First-principles data

HSE06 hybrid DFT run on NaInSe2 (space group P-3m1), -3% biaxial strain parallel to (0001) finished: computed band gap = 2.0 eV